We ran r2SCAN+rVV10//rev-vdW-DF2 on the reaction Ti(NH3)* → Ti(NH2)* + H* on N/Ti-terminated TiN(100) (remark: the same calculation in rev-vdW-DF2 missed its lab check; the barrier may be too low, as DFT didn't follow the whole path) and found that its activation barrier from the adsorbed reactant is 0.32 eV.